Calculated properties

Formula & Space group & Case & Theory & ⟨d$_{NN}$⟩ [Å] & Distance between the top and bottom atomic planes of the slab [Å] & Shortest nearest-neighbor distance [Å] \\
\hline
Mg$_{4}$AgGa$_{5}$ & P4/mmm, tetragonal & (101) slab, 8.9 Å film & r2SCAN & 2.751 & 8.235 & 2.551 \\